{"compound": "BaLaNbO5", "space_group": "P4/nmm", "method": "r2SCAN+rVV10", "V/N [Å3/atom]": 19.3}